Computed values

formula & space group & case & theory & result \\
\hline
TlInF3(1 1 0) surface & C2/m & t_film = 4.2 Å & HSE06 & calculated minimum vertical band gap 4.343 eV \\
CuGeAsSe(11-20) surface & R3m & t_film = 3.9 Å & HSE06 & calculated minimum vertical band gap 1.724 eV \\
LaYCrN4(1 1 0) surface & P21/m & t_film = 7.6 Å & HSE06 & calculated minimum vertical band gap 2.375 eV \\
Cs2TiBr5I & I4mm & (100) surface, 15.3 Å film & HSE06 & calculated minimum vertical band gap 2.442 eV \\
Mo5S3Se7 & Cm & 2D slab, layer number N = 1 & LDA & calculated minimum vertical band gap 1.562 eV \\
SrCaI4 & P2/m & - & r2SCAN+D3(BJ) & calculated minimum vertical band gap 4.031 eV \\
H2P2ZrO6 & P-3 & 2D slab, 2-layer slab & HSE06+D3 & calculated minimum vertical band gap 6.259 eV; hole conductivity effective mass (directional harmonic mean) 1.489 m0 \\
Ba2MgB2S6(1 0 0) surface & C2/m & t_film = 9.9 Å & HSE06 & calculated minimum vertical band gap 2.753 eV \\